Task: estimate the HSE06 hybrid DFT result for Zn3CdSe4 [Amm2].
Answer: volumetric mass density 5.022 g/cc, avg. NN distance rNN 2.480 angstrom, cell parameter a 4.114 angstrom, b 9.885 angstrom, c-axis length 10.15 angstrom and mean Zn–neighbor distance (4 nearest neighbors) 2.488 angstrom

Task: estimate the DFT (PBEsol) result for Pd4SnPb [Pmn21].
Answer: volumetric mass density 12.23 g/cc, avg. NN distance rNN 2.714 angstrom, cell parameter a 4.195 angstrom, b 5.791 angstrom, c-axis length 8.399 angstrom and mean Sn–neighbor distance (10 nearest neighbors) 2.799 angstrom

Q: What does DFT (PBEsol) give for MnUBa2S5O [I4mm]?
A: The volumetric mass density is 5.543 g/cc, the avg. NN distance rNN is 2.483 angstrom, the cell parameter a is 7.087 angstrom, the c-axis length is 8.874 angstrom, the mean O–neighbor distance (2 nearest neighbors) is 2.014 angstrom and the mean S–neighbor distance (2 nearest neighbors) is 2.496 angstrom.

Q: What does r2SCAN meta-GGA give for Cr9W2Mo2 [R3m]?
A: The volumetric mass density is 10.21 g/cc, the avg. NN distance rNN is 2.447 angstrom, the cell parameter a is 4.719 angstrom, the c-axis length is 25.99 angstrom, the mean W–neighbor distance (15 nearest neighbors) is 2.805 angstrom and the mean Mo–neighbor distance (15 nearest neighbors) is 2.806 angstrom.

Q: What does r2SCAN meta-GGA give for Y5AgS4 [C2/m]?
A: The volumetric mass density is 5.113 g/cc, the avg. NN distance rNN is 2.762 angstrom, the cell parameter a is 13.26 angstrom, the b is 3.915 angstrom, the c-axis length is 9.845 angstrom and the β angle of the conventional unit cell is 120.1 deg.

Q: What does r2SCAN meta-GGA give for Y5LaAs5P [Cm]?
A: The volumetric mass density is 5.424 g/cc, the avg. NN distance rNN is 2.893 angstrom, the cell parameter a is 7.184 angstrom, the b is 12.44 angstrom, the c-axis length is 7.184 angstrom and the β angle of the conventional unit cell is 109.5 deg.

Task: estimate the HSE06+D3 result for Be3SeS2 [C2/m].
Answer: volumetric mass density 2.817 g/cc, avg. NN distance rNN 2.101 angstrom, cell parameter a 6.061 angstrom, b 10.50 angstrom, c-axis length 6.306 angstrom and β angle of the conventional unit cell 90.99 deg

Task: estimate the r²SCAN+rVV10 result for Pb6Se2SBr6 [C2/m].
Answer: volumetric mass density 6.577 g/cc, avg. NN distance rNN 3.031 angstrom, cell parameter a 7.518 angstrom, b 13.02 angstrom, c-axis length 10.18 angstrom and β angle of the conventional unit cell 104.3 deg

Task: estimate the HSE06 hybrid DFT result for Sn3ZrO8 [Immm].
Answer: volumetric mass density 6.491 g/cc, avg. NN distance rNN 2.065 angstrom, cell parameter a 6.420 angstrom, b 6.755 angstrom, c-axis length 6.788 angstrom and mean Sn–neighbor distance (6 nearest neighbors) 2.068 angstrom

Q: What does r2SCAN meta-GGA give for HfVO4 [Pmc21]?
A: The volumetric mass density is 4.554 g/cc, the avg. NN distance rNN is 1.853 angstrom, the cell parameter a is 3.855 angstrom, the b is 9.109 angstrom, the c-axis length is 6.093 angstrom and the mean Hf–neighbor distance (5 nearest neighbors) is 2.003 angstrom.

Q: What does r2SCAN meta-GGA give for Ta3TiV6Cu2 [R3m]?
A: The volumetric mass density is 9.777 g/cc, the avg. NN distance rNN is 2.595 angstrom, the cell parameter a is 4.887 angstrom, the c-axis length is 25.21 angstrom, the mean Ti–neighbor distance (16 nearest neighbors) is 2.947 angstrom and the mean Ta–neighbor distance (16 nearest neighbors) is 2.950 angstrom.

Q: What does DFT (PBEsol) give for CdZnK6H10 [I-42m]?
A: The volumetric mass density is 2.225 g/cc, the avg. NN distance rNN is 2.155 angstrom, the cell parameter a is 7.466 angstrom, the c-axis length is 11.31 angstrom, the mean Zn–neighbor distance (4 nearest neighbors) is 1.652 angstrom and the mean Cd–neighbor distance (4 nearest neighbors) is 1.805 angstrom.

Q: What does HSE06 hybrid DFT give for Mg2SnO4 (magnesium orthostannate) [Pbam]?
A: The volumetric mass density is 4.964 g/cc, the avg. NN distance rNN is 2.027 angstrom, the cell parameter a is 5.143 angstrom, the b is 9.816 angstrom, the c-axis length is 3.066 angstrom and the mean Mg–neighbor distance (6 nearest neighbors) is 2.140 angstrom.
Experimentally, Mg2SnO4 (Fd-3m) has a density of 4.74 g/cm³.

Q: What does DFT (PBEsol) give for Ni2CoFe9Mn3 [Cm] (remark: doubtful)?
A: The volumetric mass density is 9.180 g/cc, the avg. NN distance rNN is 2.399 angstrom, the cell parameter a is 4.200 angstrom, the b is 7.274 angstrom, the c-axis length is 10.09 angstrom and the β angle of the conventional unit cell is 97.98 deg.

Task: estimate the r²SCAN+D3(BJ) result for NbSn2Te3SSe2 [Cm].
Answer: volumetric mass density 5.772 g/cc, avg. NN distance rNN 2.695 angstrom, cell parameter a 14.49 angstrom, b 3.860 angstrom, c-axis length 9.645 angstrom and β angle of the conventional unit cell 105.7 deg

Task: estimate the r2SCAN meta-GGA result for GeO2 (germanium oxide) [C2/c].
Answer: volumetric mass density 4.390 g/cc, avg. NN distance rNN 1.735 angstrom, cell parameter a 7.392 angstrom, b 13.16 angstrom, c-axis length 7.365 angstrom and β angle of the conventional unit cell 117.9 deg
In experiments on GeO2 (amorphous), the density is 3.647 g/cm³.